According to r2SCAN+rVV10, Cr(CO)₆ on clean Ir(111) (coverage 0.98 per nm², reacted: split into CrC4O4 (on Ir) and 2 × CO (on Ir), 2 Cr-C bonds opened) (remark: this method missed its lab check; other products may be lower) has a reactive adsorption energy from the gas (negative if exothermic) of -4.53 eV.